Computed values

PaOs (#221) was studied in r²SCAN, where its ρ_calc equals 17.30 g cm⁻³, its signed distance to the hull of all other phases (positive above) equals 338 meV atom⁻¹, its cohesive energy E_c equals 7.40 eV atom⁻¹ and its DOS at E_F equals 1.48 per eV per atom.
Within r2SCAN+rVV10, Rb₉Cr₂P₄H₅ (#12) is found to have a volume of 27.7 Å^3/atom.